First-principles data

* NiSi in Pnma, Zn migration by the vacancy mechanism, on Si's site, paired with a vacancy of Si, axes b < a < c: r2SCAN meta-GGA (remark: this method missed its lab check) activation energy of diffusion at a fixed vacancy concentration 1.47 eV